Simulation summary

With r2SCAN+rVV10, we obtain for MnHf3Se7 (Pnma) a largest local moment of 4.28 μ_B, a magnetization of 0.00 T and a magnetic energy difference ΔE = E_other − E_FM (lowest-energy other order) of -131 meV per magnetic atom.